Computed values

Q: What does rev-vdW-DF2 give for Ni-terminated δ-Ni2Si(100) (axes b < a < c) precovered with 1.9 Cl per nm² with adsorbed atomic H (periodic surface cell of 1.05 square nanometres)?
A: The closest H(ads)–Ni(surf) contact is 1.61 angstrom.